DFT results

Crystal	Space group	Case	Theory	Remark	Transverse speed of sound in a polycrystal [km/s]	Elastic Debye temperature [K]
InAl3PAs3	Pmm2	-	PBEsol	-	3.031	351.2
ordered AlP0.5As0.5	R-3m	-	r2SCAN	-	3.874	454.2
Al3InSbAs3	P3m1	-	r2SCAN	-	2.863	320.7
Co4Fe3Si	I4_1/amd	-	MACE-MPA-0 (machine-learned potential)	-	3.574	529.1
Mn8CrVHf6	I4/mmm	-	PBEsol	doubtful	2.405	331.5
CrRh12Zn3	P4/mmm	-	PBEsol	-	2.997	421.2
Ba6NiMn	P-31c	-	PBEsol	not the ground state	1.292	119.3
CoTa7	I4/mmm	-	PBEsol	-	2.134	279.2
Ba4SbTe2I	P2	-	PET-OMat-S (machine-learned potential)	-	1.701	157.6
Pd9MnW2	P4/mmm	-	r2SCAN	-	2.569	347.6
Mg2Ge2P3As	C2	-	PBEsol	-	2.941	346.4
Li3Ni12Co	P4/mmm	-	PBEsol	-	3.157	481.0
LaNa2SbSe4	P2/m	-	PBEsol	-	2.100	232.9
Cd2BeTe2Se	Cm	-	PBEsol	-	1.714	188.8
Rb4BeAsP	Cm	-	PBEsol	-	1.572	158.2
NiRuCo4	P-6m2	-	PBEsol	-	3.499	522.6
ordered Ta0.5Nb0.5Co2	P-3m1	P-3m1 chemical order, 62% hetero-pairs	MACE-MPA-0 (machine-learned potential)	-	2.477	354.7
Ca3Ag2In	P4/mmm	-	PBEsol	doubtful	2.084	235.7
Ga4Mn2Sc	I4/mmm	-	r2SCAN	-	2.912	383.2
TlAuCdS2	P2/c	-	PBEsol	-	0.957	110.5
IrCo6Ge4	P3m1	-	PBEsol	-	1.981	287.5
Al2CoRh	Pm-3m	-	PET-OMat-S (machine-learned potential)	-	3.622	516.4
SnGe4Si7	Cm	-	GFN1-xTB (tight binding)	-	3.175	368.4
Pd9Cr2Ti	P4/mmm	-	r2SCAN	-	2.559	348.0
Mg3HgS3Se	Amm2	on the lattice of Cd3HgS3Se	r2SCAN	-	2.395	266.6
PtLi	Pmmn	on the lattice of PtPd	PBEsol	-	1.686	228.0
Ga3InSbAs3	P1	-	r2SCAN	-	2.641	296.0
Zn2Fe2LaC	P4/mmm	same cell size and shape as LaRu2Zn2C	PBEsol	-	2.522	335.5
ordered NaBr0.5I0.5	R-3m	-	r2SCAN	-	1.827	194.3
Sr2SiS4	P2_1/m	-	PBEsol	-	2.376	274.8
RhFe4Ti5	P4/mmm	-	PBEsol	-	3.342	476.5
ZnCa3O	Pm-3m	-	PBEsol	doubtful	3.340	395.0